First-principles data

Calculations on the (11-20) surface of C2SbSiTi4 in P-6m2 (7.8 Å thick) with HSE12 yield a calculated energy band gap of 0.0 eV.
With MACE-MPA-0 (machine-learned potential), we obtain for a Cl-for-N substitution (next to 2 Hf, 2 Ta and 2 Zr) in ordered Hf0.5Zr1.5TaN3 in Cm (site fraction 1/18) a substitution energy E_sub of 4.2 eV.
Calculations on an As-for-Bi substitution in palladium bismuth telluride Pd2BiTe3 in P-3m1 (site fraction 1/6) with hybrid DFT (HSE06) yield a substitution energy E_sub of 0.5 eV.
With DFT (r2SCAN), we obtain for the yttrium scandium aluminum nitride YScAl2N4 in R3m a hole effective mass mh* harmonically averaged over directions of 0.434 m0.
With hybrid DFT (HSE06), we obtain for the iron silicide Fe11Si in Cmmm a calculated energy band gap of 0.0 eV.
Calculations on the (100) surface of Fr4OCl2 in I4/mmm (8.7 Å film) with N12 yield an ionisation energy of 1.7 eV.
Calculations on a Co-for-Pt substitution in intermetallic LaPtCu4 in P-6m2 (site fraction 1/6) with PBEsol+DMFT yield a largest persistent d-electron local moment in the paramagnet of 0.423 μB and a largest instantaneous d-electron local moment of 1.481 μB.
Calculations on a neutral Al vacancy (site 4 of 4) in YZr3Al8 in R3m (36-atom cell) with DFT (r2SCAN) yield a N(E) within ~0.4 eV of EF of 0.482 states/eV per atom.